Calculated properties

When Zn2Mg3S4Te (P1) is calculated with OFR2 (remark: doubtful: it includes the strain energy of another functional's geometry), the formation energy from the elements is -1.12 eV/atom.
When Fe2Pt5Co (I4/mmm) is calculated with BEEF-vdW, the formation energy from the elements is -0.18 eV/atom.
We ran PET-OMat-S (machine-learned potential) on GaLaSe2 (Pmc21) and found that its formation energy from the elements is -1.40 eV/atom.
When BeLiN (P21/c) is calculated with DFT-r2SCAN, the formation energy from the elements is -1.05 eV/atom.
When PdNbTa (P4/nmm) is calculated with r2SCAN+SOC, the formation energy from the elements is -0.27 eV/atom.
When CaInAlCl6 (P312) is calculated with DFT (LDA), the formation energy from the elements is -1.86 eV/atom.
When MgCdSe2 (P-4m2) is calculated with DFT-PBEsol, the formation energy from the elements is -0.89 eV/atom.
When In2STe2 (I41md) is calculated with DFT-r2SCAN, the formation energy from the elements is -0.48 eV/atom.
When InKS2 (P3m1) is calculated with DFT-HSE06, the formation energy from the elements is -0.90 eV/atom.
When LiSr2AsO (P4/mmm) is calculated with rMS-RPBEl, the formation energy from the elements is -1.59 eV/atom.
When BaCaS2 (P63/mmc) is calculated with DFT-PBEsol, the formation energy from the elements is -2.14 eV/atom.
When Sr4Te2BrCl3 (Cm) is calculated with PET-MAD-S 1.6 (machine-learned potential), the formation energy from the elements is -2.50 eV/atom.
We ran HSE06+D3(BJ) on Pt2TaS3Te3 (Cm) and found that its formation energy from the elements is -0.54 eV/atom.
We ran PET-MAD-S 1.6 (machine-learned potential) on MgCd2Sc6Zn3 (Cmmm) and found that its formation energy from the elements is -0.34 eV/atom.
We ran DFT-HSE06 on PtMg2Si (P63/mmc) and found that its formation energy from the elements is -0.71 eV/atom.
We ran WC on Ga2Al3PBi4 (R3m) (remark: doubtful: it includes the strain energy of another functional's geometry) and found that its formation energy from the elements is 0.02 eV/atom.
When Hg3CdSe2Te2 (R3m) is calculated with optPBE-vdW, the formation energy from the elements is -0.19 eV/atom.
When ordered W1.5Mo3.5Ta (Immm) is calculated with AM05 (remark: doubtful: it includes the strain energy of another functional's geometry), the formation energy from the elements is -0.08 eV/atom.
When TiCaSb2 (R3m) is calculated with AM05, the formation energy from the elements is -0.62 eV/atom.
We ran DFT-HSE06 on Rh5InAl4 (P4/mmm) and found that its formation energy from the elements is -1.22 eV/atom.
When ScLi2NaP2 (P-3m1) is calculated with DFT-r2SCAN, the formation energy from the elements is -0.98 eV/atom.
We ran DFT-r2SCAN on Ga7NP6 (I-4m2) and found that its formation energy from the elements is -0.44 eV/atom.
When ZnBa2AsSb (P21/m) is calculated with DFT-HSE06, the formation energy from the elements is -1.04 eV/atom.
When CaFeBiHfO6 (R3) is calculated with WC (remark: not the ground state), the formation energy from the elements is -2.44 eV/atom.